Computed values

HSEsol gives rhombohedral B$_{5}$P$_{2}$As$_{2}$Sb (space group R3m) a calculated direct gap E$_{g}$,dir of 2.492 eV.
HSE06 predicts that monoclinic V$_{2}$LiNaSe$_{3}$S (space group C2/m) (-1.5% biaxial strain in the (001) plane) has a calculated direct gap E$_{g}$,dir of 0.794 eV, a hole effective mass m$_{h}$* harmonically averaged over directions of 1.116 mₑ, a strain energy of 3.991 meV/atom and a mean biaxial stress (tension positive) of -2.588 GPa.